{"compound": "EuCuBi", "space_group": "P6₃/mmc", "method": "r2SCAN+rVV10", "ρλ along the worst axis [×10⁻¹⁶ Ω m²]": 220, "spin polarisation of the current [%]": 92}
{"compound": "LaMgSn", "space_group": "P4/nmm", "method": "r²SCAN", "ρλ along the worst axis [×10⁻¹⁶ Ω m²]": 53.8, "spin polarisation of the current [%]": 40}
{"compound": "BaAuGe₂", "space_group": "Cmcm", "method": "r²SCAN", "ρλ along the worst axis [×10⁻¹⁶ Ω m²]": 190}
{"compound": "Ni8BP2", "space_group": "C2/m", "method": "r²SCAN", "ρλ along the worst axis [×10⁻¹⁶ Ω m²]": 18.0}
{"compound": "ScAu₈Zn₄", "space_group": "I4/mmm", "method": "r²SCAN", "ρλ along the worst axis [×10⁻¹⁶ Ω m²]": 15.5}
{"compound": "Th₇Ni₃", "space_group": "P6₃mc", "method": "r²SCAN", "ρλ along the worst axis [×10⁻¹⁶ Ω m²]": 26.1}
{"compound": "Cr2FeCo9", "space_group": "P4/mmm", "method": "r²SCAN", "ρλ along the worst axis [×10⁻¹⁶ Ω m²]": 14.3, "spin polarisation of the current [%]": -9}
{"compound": "Ca2Cu4As3P", "space_group": "P-4m2", "method": "r²SCAN", "ρλ along the worst axis [×10⁻¹⁶ Ω m²]": 57.4}
{"compound": "La3Mg4Ge4", "space_group": "Immm", "method": "r²SCAN", "ρλ along the worst axis [×10⁻¹⁶ Ω m²]": 119, "spin polarisation of the current [%]": 59}
{"compound": "Ag4Al3", "space_group": "Cm", "method": "r²SCAN", "ρλ along the worst axis [×10⁻¹⁶ Ω m²]": 15.4}
{"compound": "Nb₂Ge", "space_group": "I4/mcm", "method": "r²SCAN", "ρλ along the worst axis [×10⁻¹⁶ Ω m²]": 19.7}
{"compound": "CoNi₄Pt₇", "space_group": "P-1", "method": "r²SCAN", "ρλ along the worst axis [×10⁻¹⁶ Ω m²]": 11.6, "spin polarisation of the current [%]": 27}
{"compound": "Hf₃Co₄P₄", "space_group": "Immm", "method": "r²SCAN", "ρλ along the worst axis [×10⁻¹⁶ Ω m²]": 86.7}
{"compound": "La₃Rh₂Zn₉", "space_group": "Immm", "method": "r²SCAN", "ρλ along the worst axis [×10⁻¹⁶ Ω m²]": 29.3}
{"compound": "Sc2CoNiAl4", "space_group": "Amm2", "method": "r²SCAN", "ρλ along the worst axis [×10⁻¹⁶ Ω m²]": 17.4}
{"compound": "Y₆BeBr₁₀", "space_group": "P-1", "method": "r2SCAN+rVV10", "ρλ along the worst axis [×10⁻¹⁶ Ω m²]": 102, "spin polarisation of the current [%]": -14}
{"compound": "MgNi₆Zn₅", "space_group": "Immm", "method": "r²SCAN", "ρλ along the worst axis [×10⁻¹⁶ Ω m²]": 16.6}
{"compound": "YCu₉Ga₂", "space_group": "I4₁/amd", "method": "r²SCAN", "ρλ along the worst axis [×10⁻¹⁶ Ω m²]": 13.9}
{"compound": "Ba2AgIn4Ga3", "space_group": "P-4m2", "method": "r²SCAN", "ρλ along the worst axis [×10⁻¹⁶ Ω m²]": 45.8}
{"compound": "LiRhP", "space_group": "P4/nmm", "method": "r²SCAN", "ρλ along the worst axis [×10⁻¹⁶ Ω m²]": 39.8}
{"compound": "Sc₂Mg₂PtCuZn₂", "space_group": "P-4m2", "method": "r²SCAN", "ρλ along the worst axis [×10⁻¹⁶ Ω m²]": 11.9}
{"compound": "Y3Pt8Au", "space_group": "R3m", "method": "r²SCAN", "ρλ along the worst axis [×10⁻¹⁶ Ω m²]": 15.6}
{"compound": "CaAuSi2", "space_group": "P21/m", "method": "r²SCAN", "ρλ along the worst axis [×10⁻¹⁶ Ω m²]": 70.2}
{"compound": "Ba2PtIn3", "space_group": "Cm", "method": "r²SCAN", "ρλ along the worst axis [×10⁻¹⁶ Ω m²]": 103}
{"compound": "UPdGe", "space_group": "Pnma", "method": "r²SCAN", "ρλ along the worst axis [×10⁻¹⁶ Ω m²]": 75.7}
{"compound": "CaAu₆Ga₃", "space_group": "P1", "method": "r²SCAN", "ρλ along the worst axis [×10⁻¹⁶ Ω m²]": 24.2}
{"compound": "Au₄GaBi₅", "space_group": "C2/m", "method": "r2SCAN+rVV10", "ρλ along the worst axis [×10⁻¹⁶ Ω m²]": 21.8}
{"compound": "Sc2IrSi2", "space_group": "C2/m", "method": "r²SCAN", "ρλ along the worst axis [×10⁻¹⁶ Ω m²]": 31.5}
{"compound": "Ba2CaMg16", "space_group": "R3m", "method": "r²SCAN", "ρλ along the worst axis [×10⁻¹⁶ Ω m²]": 25.5}
{"compound": "Pt₂SbS₆", "space_group": "C2/m", "method": "r2SCAN+rVV10", "ρλ along the worst axis [×10⁻¹⁶ Ω m²]": 209}
{"compound": "La₅Ag₂Ga₂", "space_group": "Cmce", "method": "r²SCAN", "ρλ along the worst axis [×10⁻¹⁶ Ω m²]": 34.2}
{"compound": "ScRuPdAl", "space_group": "P4mm", "method": "r²SCAN", "ρλ along the worst axis [×10⁻¹⁶ Ω m²]": 28.2}